Task: estimate the GFN1-xTB (tight binding) result for MoPd8 [I4/mmm] (biaxial ε_∥ = +1.5%, (001) plane).
Answer: E_strain 2.662 meV/atom and average in-plane stress (tensile positive) 1.556 GPa

Task: estimate the PBEsol result for UAu2 [Cmmm] (+3% biaxial strain in the (001) plane, other dimensions held) (remark: doubtful).
Answer: E_strain 38.02 meV/atom

Task: estimate the PBEsol result for Ni4Cu3Zn [I4/mmm] (-2.4% biaxial strain in the (100) plane).
Answer: E_strain 16.48 meV/atom and average in-plane stress (tensile positive) -10.46 GPa

Q: What does AM05 give for Li4OBr2 [I4/mmm] (biaxial ε_∥ = +1%, (110) plane)?
A: The E_strain is 0.713 meV/atom and the average in-plane stress (tensile positive) is 0.740 GPa.